[DFT (r2SCAN)] Sc₆Sn₂N (No. 225): resistivity at 300 K = 68.0 μΩ cm
[DFT-PBEsol] TiNbMo₂ (No. 6): resistivity at 300 K = 15.7 μΩ cm
[DFT-PBEsol] BaAuGe₂ (No. 166): resistivity at 300 K = 26.7 μΩ cm
[DFT (r2SCAN)] ZrTi₂Si₆ (No. 21): resistivity at 300 K = 17.5 μΩ cm